First-principles data

GAM predicts that CoFePd4 (space group #123) (remark: doubtful: it includes the strain energy of another functional's geometry) has an energy of formation of -0.05 eV/atom.
DFT-LDA gives Zr4CuGa (space group P4/mcc) (remark: doubtful: it includes the strain energy of another functional's geometry) an energy of formation of -0.29 eV/atom.
Experimentally, ClTl (CsCl type, Pm-3m) has a formation enthalpy of -204 kJ/mol. PET-MAD-S 1.6 (machine-learned potential) gives ClTl (space group #225) an energy of formation of -1.19 eV/atom.
DFT (r2SCAN) gives ordered Ta1.5Nb0.5Ru3 (space group #38) an energy of formation of -0.27 eV/atom.
DFT (PBEsol) gives AsS2Y3 (space group #164) an energy of formation of -1.98 eV/atom.
DFT-LDA gives MnNiP (space group #129) (remark: doubtful: it includes the strain energy of another functional's geometry) an energy of formation of -0.44 eV/atom.
AM05 predicts that Zn3STeSe (space group Cc) (remark: doubtful: it includes the strain energy of another functional's geometry) has an energy of formation of -0.58 eV/atom.
r²SCAN+rVV10 gives Br3Cd2ClO4Pb4 (space group #1) an energy of formation of -1.38 eV/atom.